formula	symmetry	system	theory	remark	result
HCHO* → HCO* + H* on Ru(0001) precovered with 0.6 cymene nm⁻²	-	1.59 nm² cell, cymene: p-cymene	r2SCAN+rVV10//rev-vdW-DF2	not checked against measurements; an adsorbed state may be short-lived	ΔE of reaction with adsorbates at infinite separation -0.31 eV
(001)-oriented SnF₄ surface	-	reaction Sn(HCOO)3* + F* → Sn vacancy + SnF(HCOO)3(g) at a top Sn atom (originally bonded to 6 F), cell area 1.65 nm²	rev-vdW-DF2//r2SCAN+rVV10	not checked against measurements	energy required for desorption of the etch product 2.69 eV
clean Ir(111)	-	ordered monolayer of the alkyne C8H6 (R-C≡CH → RCC* + ½ H2, R = phenyl)	optB88-vdW on rev-vdW-DF2 geometries	this kind of calculation missed its lab check	surface coverage that minimizes the energy per molecule (out of 3.93, 4.49 and 5.24) 3.93 molecules/nm²
rutile TiO2	P42/mnm	Ni on Ti's site, charge -1, spin 1/2, about C2h symmetry, nucleus: Ti with 6 O at 1.86 to 2.01 Å, 3.53 Å from the atom with the most spin, mean of 4 alike	DD-PBE0 on HSE06 geometries	hardly checked against measurements for such a metal	isotropic hyperfine parameter a for ⁴⁷Ti 0.55 MHz; dipolar hyperfine constant T for ⁴⁷Ti (A∥ = a_iso + 2T) 0.36 MHz
amorphous SiO2 with 2.1 OSiMe3 and 2.1 OH per nm²	-	reacted 2,2,6,6-tetramethyl-3,5-heptanedione (enol) (turned into C12H23O2 (with CH3 from the slab, on Si)), coverage 0.69 per nm²	r2SCAN on r2SCAN+rVV10 geometries	one small patch, and a learned potential made the glass; the surface is metastable, as it has a lower form; other products may be lower	vacuum-level shift upon adsorption (vs. the adsorbate-free surface) 0.23 eV
single W adatom on θ-TaN(0001), with a full layer of NH in the places of the next N	-	-	rev-vdW-DF2	the adatom is metastable, as it's lower once it enters or rearranges the surface; it has partly or wholly broken a bond of the surface; an idealized termination	shortest interatomic distance to H at the equilibrium adsorption site (lowest in energy) 1.79 angstrom; h_ad at the global-minimum site (zero at the clean surface's outermost atom) -0.01 angstrom; Bader charge at the most stable site 1.72 e; absolute Hirshfeld spin moment of the adatom at its most stable site 0.19 μ_B
Al(C₂H₅)Cl₂ adsorbed on the ZrAl₃(110) surface, D0₂₃ structure, Al-terminated	-	-	r2SCAN+rVV10//rev-vdW-DF2	the same calculation in rev-vdW-DF2 missed its lab check	adsorption energy ΔE_ads (exothermic negative) -2.11 eV; formation energy (reference phases: Al(s), CH₄(g), HCl(g), H₂(g)) -2.78 eV
amorphous GaZnO_x (Ga/Zn = 1/1)	-	Zn atom (bonded to 5 O; 3.63 Å from the defect) at an O vacancy (charge 0; the missing O was bonded to 1 Ga and 2 Zn; nearest metals Ga at 1.5 Å, Zn at 1.6 Å, Zn at 1.7 Å, Zn at 3.5 Å and Zn at 3.6 Å)	LAK on r2SCAN geometries	such values missed their lab check; a learned potential made the glass	⁶⁷Zn C_Q -17.4 MHz
ordered In₀.₂₅Al₀.₇₅As	No. 215	Bi incorporated on the As sublattice, ordered alloy	DD-RSH-CAM	-	sole stable charge state 0.00 e
HfN	Fm-3m	Zr on Hf's site, rich limits set by the pure elements or spontaneous vacancies, ignoring other compounds	optB86b-vdW on r2SCAN geometries	not checked against measurements	heat of solution of bulk zirconium at the Hf-rich limit -0.50 eV; heat of solution of bulk zirconium at the N-rich limit -2.16 eV
amorphous InZnO_x (In/Zn = 1/1)	-	O atom (neighbours Zn at 1.99 Å (which has 4 O), In at 2.10 Å (6 O), In at 2.23 Å (6 O), In at 2.28 Å (5 O)), defect-free, melt-quenched sample 5, broadened by 1 eV, energy scale aligned to the experimental peak of ZnO	r2SCAN with half a core hole	such values missed their lab check; a learned potential made the glass	O K-edge absorption onset at a cross section of 0.25 Mb 531.68 eV; center of gravity of the O K-edge absorption from 528 to 548 eV 538.33 eV; O K-edge XAS peak position (1st of 2 peaks) 533.9 eV; E_peak (O K-edge XAS, 2nd of 2 peaks) 537.3 eV
In/V co-substituted rutile TiO₂ (1 In and 1 V per 16 f.u., each replacing one Ti)	-	most stable ordering identified (Cm), optimized at zero stress, undistorted rutile axes labeled so that a ≤ b	r2SCAN+rVV10	not checked against measurements	cell parameter a 4.606 angstrom; lattice parameter b 4.606 angstrom; c lattice parameter 2.967 angstrom; cell volume per formula unit 31.48 Å3; maximum deviation from 90° of the angles between lattice vectors 0.3 °